At the PET-OMat-S (machine-learned potential) level, wurtzite CdS (space group P63mc) (+2% uniaxial strain along [0001], other dimensions held) shows a total energy per atom referenced to zero strain of 2.745 meV/atom and a uniaxial tensile stress (negative in compression) of 1.679 GPa. At the PET-MAD-S 1.6+D3(BJ) (machine-learned potential) level, S4Se2Sn3 (space group C2/m) (under uniaxial strain of -1.5% in the [010] direction) shows a total energy per atom referenced to zero strain of 1.734 meV/atom and a uniaxial tensile stress (negative in compression) of -1.588 GPa. According to r²SCAN, Al2PSb (space group R3m) (-1.2% biaxial strain in the (0001) plane) has a total energy per atom referenced to zero strain of 3.423 meV/atom and a ⟨σ_∥⟩ (tension positive) of -1.874 GPa. At the r²SCAN level, AsIrTe (space group Pmn2_1) (biaxial ε_∥ = +1%, (100) plane) shows a total energy per atom referenced to zero strain of 3.583 meV/atom and a ⟨σ_∥⟩ (tension positive) of 2.735 GPa. At the LAK level, FH2K2Rb (space group I4/mmm) (biaxial ε_∥ = +0.75%, (001) plane) shows a total energy per atom referenced to zero strain of 0.233 meV/atom and a ⟨σ_∥⟩ (tension positive) of 0.403 GPa. According to PET-MAD-S 1.6 (machine-learned potential), AlAsIn2P2 (space group P3m1) (biaxial ε_∥ = -4.5%, (0001) plane) has a total energy per atom referenced to zero strain of 47.22 meV/atom and a ⟨σ_∥⟩ (tension positive) of -7.267 GPa. At the PET-OMat-S (machine-learned potential) level, Li3CeBi2 intermetallic (space group P-3m1) (biaxial ε_∥ = -0.75%, (10-10) plane) shows a total energy per atom referenced to zero strain of 0.644 meV/atom and a ⟨σ_∥⟩ (tension positive) of -0.570 GPa. At the PBEsol level, Pb3Sn3Se2Te4 (space group C2/m) (-1.5% biaxial strain in the (010) plane) shows a total energy per atom referenced to zero strain of 3.761 meV/atom and a ⟨σ_∥⟩ (tension positive) of -1.379 GPa. At the HSE06 level, RhPt2Zn intermetallic (space group Cmmm) (biaxial ε_∥ = -1.5%, (001) plane) (remark: doubtful) shows a total energy per atom referenced to zero strain of 6.759 meV/atom. At the PBEsol level, zinc-blende BP (uniaxial [001] strain of -2.4%, laterally clamped) shows a total energy per atom referenced to zero strain of 7.321 meV/atom and a uniaxial tensile stress (negative in compression) of -8.530 GPa. At the PET-OMat-S (machine-learned potential) level, HfAuCu4 (space group F-43m) (+2% biaxial strain in the (001) plane, other dimensions held) shows a total energy per atom referenced to zero strain of 10.42 meV/atom and a ⟨σ_∥⟩ (tension positive) of 5.723 GPa. At the AM05 level, CuAuSn intermetallic (space group I4/mmm) (under uniaxial strain of +4.5% in the [110] direction) (remark: doubtful) shows a total energy per atom referenced to zero strain of 7.482 meV/atom.